Simulation summary

As vacancy near the HfO2/Ga-terminated GaAs(001) interface, 7.6 Å deep in GaAs, measured from interface 1 (upper cation-terminated (001) face of GaAs against HfO2), 4 Ga neighbours; r²SCAN (remark: one site in one model; shallow levels aren't counted; the defect moves or rebonds away from this site); thermodynamically stable charge state for EF at the GaAs valence band maximum: 1 e; equilibrium charge state with EF at the conduction band edge of GaAs: -3 e
interstitial H near the interface of pseudomorphic Al0.25Ga0.75As on GaAs(001), 2.8 Å into the Al0.25Ga0.75As from interface 1, bonded to 1 As + 1 Ga at charge +1, bonded to 1 Al at charge -1; HSE (remark: one site in one model; shallow levels aren't counted; its depth differs with its charge); thermodynamically stable charge state for EF at the GaAs valence band maximum: 1 e; equilibrium charge state with EF at the conduction band edge of GaAs: -1 e